DFT results

crystal, space group, system, method, result
Ge3SeTe2, Immm, -, DFT-PBEsol, lowest optical phonon at the zone centre (negative if imaginary) -98.80 cm⁻¹
Sr6AuN, C2/m, -, DFT (LDA), lowest optical phonon at the zone centre (negative if imaginary) 50.42 cm⁻¹
ScNaSe2, R3m, -, DFT-PBEsol, lowest optical phonon at the zone centre (negative if imaginary) 78.56 cm⁻¹; mean electronic relative permittivity 6.653; long-wavelength refractive index (mean over directions) 2.579; birefringence (extraordinary less ordinary index) -0.601
TiZrZn2, Fm-3m, -, SOGGA, lowest optical phonon at the zone centre (negative if imaginary) 171.3 cm⁻¹
Hf3PtS3Se5, P3m1, +1% biaxial strain in the (0001) plane, rVV10, lowest optical phonon at the zone centre (negative if imaginary) 16.51 cm⁻¹
FePt2Ni, P4/mmm, "-2.25% uniaxial strain along [001], other dimensions held", HSEsol, lowest optical phonon at the zone centre (negative if imaginary) 117.7 cm⁻¹
ZrTiPt2Si2, P-4m2, -2.4% biaxial strain in the (100) plane, DFT-PBEsol, lowest optical phonon at the zone centre (negative if imaginary) 102.8 cm⁻¹
BaLuO6I, P312, +3% biaxial strain in the (0001) plane, MACE-MPA-0 (machine-learned potential), lowest optical phonon at the zone centre (negative if imaginary) 77.19 cm⁻¹